- hydrogenated amorphous carbon (a-C:H) with 36% H (modelled as C96H54), one Ar atom, at one cell's bottleneck, centred 1.6 Å from the nearest atom of the undisturbed glass, closest contact Ar to H 2.04 Å, at the transition state: r2SCAN+rVV10 (remark: the glass is a bond-switching model) harmonic wavenumber of the guest with the glass held still (highest mode) 280 cm-1, harmonic wavenumber of the guest with the glass held still (2nd highest mode) 250 cm-1
- amorphous SiO2 of low density, one Ne atom, at one cell's lowest site, centred 3.08 Å from the nearest atom of the undisturbed glass, closest contact Ne to O 3.08 Å, at rest: r2SCAN+rVV10 (remark: the glass is a bond-switching model) harmonic wavenumber of the guest with the glass held still (highest mode) 60 cm-1, harmonic wavenumber of the guest with the glass held still (2nd highest mode) 40 cm-1